Cs8O(N3)3(SeO4)F in P1, (11-1) surface plane
functional: r²SCAN+rVV10
remark: perhaps lowered by a distortion
surface formation energy: 0.26 J m⁻²

Ta3Ni2Ga intermetallic in C2/m
functional: DFT-r2SCAN
V/N: 14.6 Å³ per atom

barium cobalt iron nitride Ba4CoFeN4 in P4/mmm
functional: DFT-r2SCAN
remark: the magnetic order is undecided
largest atomic magnetic moment: 2.07 μB
saturation magnetization: 0.21 T
unsigned degree of spin polarisation at E_F: 100 %
energy gain of the FM state over the most stable alternative spin configuration: 0.0 meV per magnetic atom

ZrO(CO3) in Pbcm
functional: r²SCAN+rVV10
D_calc: 3.70 g/cc
energy relative to competing phases: 78 meV per atom
atomisation energy per atom: 6.70 eV per atom

cesium lithium magnesium hydride CsLiMgH4 in P4/nmm
functional: DFT-r2SCAN
ΔE_f: -0.26 eV per atom

thiospinel CuFeCr4S8
functional: DFT-HSE06
calculated minimum direct band gap: 1.48 eV

HoMgPS in P3m1, no spin
functional: r²SCAN+rVV10
D_calc: 4.58 g/cc

copper magnesium nickel oxide CuMgNi2O4 in I4/mcm
functional: DFT-HSE06
magnetic moment: 0.00 μB per atom

LaMnNi2 intermetallic in R-3m
functional: DFT-r2SCAN
V/N: 18.4 Å³ per atom

manganese rhenium oxide Mn3ReO8 in P-3m1, (01-12) surface plane
functional: DFT-r2SCAN
surface formation energy: 0.88 J m⁻²

manganese gallium oxide Mn3GaO6 in Ia-3
functional: r²SCAN+U
shear elastic modulus: 87 GPa
Young's modulus: 226 GPa

nickel hafnium oxide Ni2HfO4 in P2/c
functional: r²SCAN+U
remark: the magnetic order is undecided
magnetic moment: 0.11 μB per atom

Ni2NbSi in Pm
functional: DFT-r2SCAN
ΔE_f: -0.56 eV per atom

Ta in P6/mmm
functional: DFT-r2SCAN
ΔE_f: 0.11 eV per atom

hafnium sulfide Hf4S5 in Cm
functional: r²SCAN+rVV10
ΔE_f: -1.75 eV per atom

tungsten molybdenum oxide WMoO5 in P-1
functional: r²SCAN+rVV10
ΔE_f: -2.24 eV per atom

Sc4Zr5S9 in P-6m2, (20-23) surface
functional: r²SCAN+rVV10
surface formation energy: 1.59 J m⁻²

AlTi3S6 in P-1
functional: DFT-r2SCAN
magnetic moment: 0.00 μB per atom

yttrium zinc oxide Y2Zn2O5 in Fdd2
functional: DFT-r2SCAN
ΔE_f: -2.80 eV per atom

barium lutetium tantalum oxide Ba2LuTaO6 in Fm-3m, NM calculation
functional: DFT-HSE06
calculated bandgap energy: 5.07 eV

Ga2RuO6 in Pbcn
functional: DFT-r2SCAN
ΔE_f: -1.50 eV per atom

calcium nickel selenide CaNi3Se4 in Pm-3n
functional: DFT-r2SCAN
V/N: 19.0 Å³ per atom

Cr3Se4 in R-3
functional: DFT-r2SCAN
magnetic moment: 0.00 μB per atom

zinc ruthenium oxide Zn2Ru2O5 in P1
functional: DFT-r2SCAN
magnetic moment: 0.03 μB per atom